Crystal; Space group; Case; Functional; Remark; Result
cupric oxide; P4_2/mmc, no. 131; (100) biaxial strain, ε∥ = +4.5%, ε⊥ = 0; DFT-PBEsol; -; "average distance from each atom to its closest neighbor 1.990 Å; minimum distance from O to its nearest neighbors 1.981 Å; maximum first-shell bond length around oxygen 2.019 Å"
Se4 V1 W1; P-6m2, no. 187; in the TaWSe4 lattice; PBE+D3(BJ); -; "average distance from each atom to its closest neighbor 2.525 Å; mean distance d_avg of the 6 nearest atoms from the V site 2.501 Å"
Ru3Co2Ni; P-3m1; on the lattice of Fe3Co2Ni; DFT-PBEsol; -; "average distance from each atom to its closest neighbor 2.397 Å; mean distance d_avg of the 8 nearest atoms from the Ru site 2.427 Å"
Mn1 Ni1; P4/mmm, no. 123; in the IrMn lattice; DFT-PBE; -; "average distance from each atom to its closest neighbor 2.623 Å; mean distance d_avg of the 12 nearest atoms from the Ni site 2.635 Å"
C2 Si1 Ti1; Pmm2, no. 25; in the PbSiC2 lattice; rev-vdW-DF2; -; "average distance from each atom to its closest neighbor 1.819 Å; mean distance d_avg of the 4 nearest atoms from the Ti site 2.408 Å"
titanium ditelluride; -; nanosheet, in the MoTe2 lattice; DFT-PBE; -; "average distance from each atom to its closest neighbor 2.743 Å; thickness between the outermost atoms 3.668 Å; mean distance d_avg of the 8 nearest atoms from the Ti site 2.932 Å"
Hf2 S2 Se4 Ta1; -; nanosheet, in-plane εxx = εyy = +0.75%; DFT-PBEsol; -; "average distance from each atom to its closest neighbor 2.562 Å; thickness between the outermost atoms 3.237 Å; minimum distance from Ta to its nearest neighbors 2.464 Å; maximum first-shell bond length around tantalum 2.610 Å"
Cl6 Cs2 Pb1 Sr1; P4/mmm, no. 123; in the Cs2BaPbCl6 lattice; DFT-PBE; -; "average distance from each atom to its closest neighbor 3.187 Å; mean distance d_avg of the 6 nearest atoms from the Sr site 2.952 Å"
bismuth scandate; Pnma, no. 62; +3% [100] uniaxial strain, lateral dimensions fixed; DFT-PBEsol; -; "average distance from each atom to its closest neighbor 2.154 Å; minimum distance from Sc to its nearest neighbors 2.115 Å; maximum first-shell bond length around scandium 2.161 Å"
cubic molybdenum trioxide; -; in the ReO3 lattice; DFT-r2SCAN; -; "average distance from each atom to its closest neighbor 1.883 Å; mean distance d_avg of the 6 nearest atoms from the Mo site 1.883 Å"
Al1 Co1 Ta1 Ti1; Pmmm, no. 47; +3.38% [001]/[100] shear strain; DFT-PBE; -; "average distance from each atom to its closest neighbor 2.689 Å; minimum distance from Ti to its nearest neighbors 2.689 Å; maximum first-shell bond length around titanium 2.876 Å"
Au1 O2 Tl1; P4mm, no. 99; -; rev-vdW-DF2; doubtful; average distance from each atom to its closest neighbor 2.237 Å
AlF3; R-3c; on the lattice of RhF3; DFT-PBE; -; "average distance from each atom to its closest neighbor 1.854 Å; mean distance d_avg of the 6 nearest atoms from the Al site 1.854 Å"
Cd1 Mg3 Se6 Zn2; P3m1, no. 156; in the Mg3CdZn2S6 lattice; DFT-PBEsol; -; "average distance from each atom to its closest neighbor 2.396 Å; mean distance d_avg of the 4 nearest atoms from the Se site 2.420 Å"
S2 Se4 Zr3; -; nanosheet; DFT-PBE; -; "average distance from each atom to its closest neighbor 2.624 Å; thickness between the outermost atoms 3.231 Å; unit-cell parameter a 3.758 Å; lattice constant b 19.49 Å; mean distance d_avg of the 6 nearest atoms from the Zr site 2.658 Å"
Hf1 O8 Si2 Zr1; Pmm2, no. 25; in the HfZrTi2O8 lattice; DFT-PBEsol; -; "average distance from each atom to its closest neighbor 2.022 Å; mean distance d_avg of the 8 nearest atoms from the Si site 2.070 Å"
disilicon dinitride oxide; Cmc2_1, no. 36; +2% [100] uniaxial strain, lateral dimensions fixed; DFT (LDA); -; "average distance from each atom to its closest neighbor 1.671 Å; minimum distance from Si to its nearest neighbors 1.636 Å; maximum first-shell bond length around silicon 1.733 Å"
CaSr4; R-3m; on the lattice of BaSr4; DFT-r2SCAN; -; "average distance from each atom to its closest neighbor 4.280 Å; mean distance d_avg of the 12 nearest atoms from the Ca site 4.292 Å"
NaMo6Se8; R-3; +2.4% biaxial strain in the (0001) plane, other dimensions held; DFT-PBEsol; -; "average distance from each atom to its closest neighbor 2.546 Å; minimum distance from Mo to its nearest neighbors 2.512 Å; maximum first-shell bond length around molybdenum 2.723 Å"
Ga1 In7 Se7 Te1; P3m1, no. 156; +4.5% [11-20]/[1-100] shear strain; rev-vdW-DF2; -; "average distance from each atom to its closest neighbor 2.658 Å; minimum distance from In to its nearest neighbors 2.633 Å; maximum first-shell bond length around indium 2.818 Å"
Ge1 S1 Se1; -; nanosheet; DFT-PBEsol; -; "average distance from each atom to its closest neighbor 2.463 Å; thickness between the outermost atoms 2.906 Å; unit-cell parameter a 3.478 Å; mean distance d_avg of the 6 nearest atoms from the Ge site 2.479 Å"
Ge5 N8 Si1; Pm, no. 6; (010) biaxial strain, ε∥ = -3%, ε⊥ = 0; DFT-PBEsol; -; "average distance from each atom to its closest neighbor 1.775 Å; minimum distance from Si to its nearest neighbors 1.700 Å; maximum first-shell bond length around silicon 1.756 Å"
S3 Se3 Sn2 Ti1; P3m1, no. 156; -2.4% [1-100] uniaxial strain, lateral dimensions fixed; PBE+D3(BJ); doubtful: the cells may differ in a second way, such as a distortion that only some of them made, so their differences needn't come from the stated change; "average distance from each atom to its closest neighbor 2.549 Å; minimum distance from Ti to its nearest neighbors 2.429 Å; maximum first-shell bond length around titanium 2.630 Å"
Br2 Cl1 Ge3 I6 Rb3; Cm, no. 8; (001) biaxial strain, ε∥ = +1.5%, ε⊥ = 0; DFT-PBEsol; -; "average distance from each atom to its closest neighbor 2.882 Å; minimum distance from Br to its nearest neighbors 2.516 Å; maximum first-shell bond length around bromine 2.540 Å"